Q: What does ωB97M-V/SMD//B3LYP-D4 with no outer waters and a literature proton hydration energy give for the addition of H₂O to [Ga(C₁₀H₁₂N₂O₈)]⁻ with loss of H⁺ to form [Ga(C₁₀H₁₂N₂O₈)(OH)]²⁻ in aqueous media (ligand, in any protonation state: ethylenediaminetetraacetate) (remark: this method missed its lab check; the method's mean absolute error on like measurements is 4.1 log units)?
A: The pK_a at 25 °C is 10.9 and the Δ_rG° at 25 °C is 62.2 kJ/mol.

Task: estimate the RPBE-D3//r2SCAN+rVV10 result for WF₆ adsorbed on a bare GaP(110) slab (molecular adsorption, coverage 0.80 nm⁻²) (remark: the same calculation in r2SCAN+rVV10 missed its lab check).
Answer: ΔE_ads (negative means binding) -0.32 eV